Calculated properties

Q: What does vdW-DF3-opt1 give for a Sc₂W₂C₃(110) slab [C2/m] (film thickness 9.1 Å)?
A: The density of states within about 0.2 eV of the Fermi level is 0.593 states/eV per atom.

Q: What does HSE06+D3(BJ) give for a Sb-on-S substitution (site 5 of 8) in Sn₃Pt₂S₈Se₂ [P3m1] (1 of 24 replaced) (remark: doubtful: it includes the strain energy of another functional's geometry)?
A: The substitution energy is 1.00 eV.

Q: What does HISS give for HfPdSi [P6̄2m]?
A: The density of states within about 0.2 eV of the Fermi level is 0.261 states/eV per atom.

Q: What does r2SCAN+D4 give for a CaAuInGa(110) slab [C2/m] (film thickness 8.2 Å) (remark: doubtful: it includes the strain energy of another functional's geometry)?
A: The surface energy is 1.04 J/m2.

Q: What does hybrid DFT (HSE06) give for Ca₂Mn₂VO₈ [C2]?
A: The largest spin moment on one atom is 2.771 μB and the energy of mixing from Ca2V3O8 and Ca2Mn3O8 in the C2/m structure is -14.73 meV/atom.

Task: estimate the DFT-PBEsol result for a ScZr₅N₆(010) slab [C2/m] (film thickness 14.5 Å).
Answer: work function 2.68 eV

Task: estimate the DFT (r2SCAN) result for a neutral Ti vacancy (8-fold site) in Ti5Pt3 [P63/mcm] (32-atom cell).
Answer: density of states within about 0.4 eV of the Fermi level 1.000 states/eV per atom

Q: What does DFT-PBEsol give for a CoPdNi₂(112̄0) slab [R3m] (film thickness 7.7 Å)?
A: The surface energy is 2.30 J/m2.